According to r²SCAN+rVV10, Na2Mn2PaSe6 (C2/m) has a net magnetic moment μ of 0.82 Bohr magnetons per atom. According to r²SCAN+rVV10, KCuPaSe3 (Cmcm) has a net magnetic moment μ of 0.00 Bohr magnetons per atom. At the r²SCAN+rVV10 level, NaPu2Cl6 (P42/mnm) shows a net magnetic moment μ of 1.22 Bohr magnetons per atom. At the r²SCAN level, Ti2FeAl2 (I41/amd) shows a net magnetic moment μ of 0.01 Bohr magnetons per atom. At the r²SCAN+U level, CrTiGeO6 (P42nm) shows a net magnetic moment μ of 0.00 Bohr magnetons per atom. According to r²SCAN+U, KMnInF6 (P-31c) has a net magnetic moment μ of 0.56 Bohr magnetons per atom. At the r²SCAN+U level, Ce2PuO4Te (P4/mmm) shows a net magnetic moment μ of 0.75 Bohr magnetons per atom. At the r²SCAN+rVV10 level, Li3YU2Te6 (C2/m) shows a net magnetic moment μ of 0.00 Bohr magnetons per atom.